DFT results

Compound; Space group; Case; Theory; Result
orthorhombic SiSSe; Ima2; at a pressure of 8 GPa; DD-r2SCANH; calculated minimum vertical band gap 3.475 eV
hexagonal HfPtAl; P6₃/mmc; lattice fixed to that of TiPtAl; DFT-HSE06; calculated band gap 0.0 eV
hexagonal LaCuO₂; P6₃/mmc; +0.5% biaxial strain parallel to (0001); DFT-r2SCAN; "lattice constant a 3.863 Å; lattice parameter c 11.26 Å; ρ 5.351 g/cm3; ⟨d_NN⟩ 1.965 Å; distance from oxygen to the closest atom in its first coordination shell 1.803 Å; distance from oxygen to the furthest atom in its first coordination sphere 1.803 Å"
tetragonal Mo₃RhPt₂; P4/mmm; lattice fixed to that of Ta₃RhPt₂; PBEsol+SOC; density of states within about 0.2 eV of the Fermi energy 0.927 states/eV per atom